Computed values

Al2InN3 (space group P3m1) (-2% axial strain in the [1-100] direction) was studied in GGA-PBEsol, where its strain energy Es equals 3.634 meV per atom and its stress along the uniaxial loading direction (positive for tension) equals -4.652 GPa. YNi4B (space group P6/mmm) (+2.4% biaxial strain in the (10-10) plane) was studied in PET-OMAD-S (machine-learned potential), where its strain energy Es equals 12.60 meV per atom and its average in-plane stress (tensile positive) equals 6.911 GPa. ordered Sn0.25Ge0.25Si0.5O2 (space group C2) (+2% [100] uniaxial strain, lateral dimensions fixed) was studied in SevenNet-l3i5 (machine-learned potential), where its strain energy Es equals 0.630 meV per atom and its stress along the uniaxial loading direction (positive for tension) equals 0.625 GPa. An ultrathin sheet of SnCuO2 (+1.6% in-plane uniaxial strain perpendicular to the shortest lattice vector) was studied in GGA-PBEsol, where its strain energy Es equals 1.430 meV per atom and its 2D uniaxial stress σ (positive in tension) equals 0.937 N/m. MoNbTiSi6 (space group P2) ((001) biaxial strain, ε = +1.5%) was studied in MACE-MPA-0 (machine-learned potential), where its strain energy Es equals 9.638 meV per atom and its average in-plane stress (tensile positive) equals 7.076 GPa. orthorhombic tridymite (SiO2) (space group C2221) (+1.6% [100] uniaxial strain, lateral dimensions fixed) was studied in SevenNet-l3i5+D3(BJ) (machine-learned potential), where its strain energy Es equals 0.741 meV per atom and its stress along the uniaxial loading direction (positive for tension) equals 1.010 GPa. Within GGA-PBE, SrSnHfZrO6 (space group R3m) (-1% biaxial strain in the (0001) plane) is found to have a strain energy Es of 2.657 meV per atom and an average in-plane stress (tensile positive) of -2.721 GPa. Within PET-OMAD-S (machine-learned potential), SnTiPbBaO6 (space group F-43m) (+2.4% axial strain in the [001] direction) is found to have a strain energy Es of 4.893 meV per atom and a stress along the uniaxial loading direction (positive for tension) of 4.859 GPa. MnCo2Fe3 (space group P-3m1) ((10-10) biaxial strain, ε = +1%) was studied in MEAM (force field), where its strain energy Es equals 2.252 meV per atom and its average in-plane stress (tensile positive) equals 3.039 GPa. monoclinic ZrO2 (space group P21/c) (-1.5% biaxial strain in the (010) plane) was studied in rigid-ion Morse (force field), where its strain energy Es equals 4.319 meV per atom and its average in-plane stress (tensile positive) equals -4.194 GPa. Within r2SCAN meta-GGA, ordered Mg0.375Cd0.125Zn0.5O (space group Pm) ((001) biaxial strain, ε = +2.4%) is found to have a strain energy Es of 7.627 meV per atom and an average in-plane stress (tensile positive) of 4.219 GPa. Within PET-OMat-S+D3(BJ) (machine-learned potential), Ta2O5 (space group Cmmm) ([010]–[100] shear strain: +1.5%) is found to have a strain energy Es of 0.143 meV per atom and a shear component of the stress tensor of 0.196 GPa.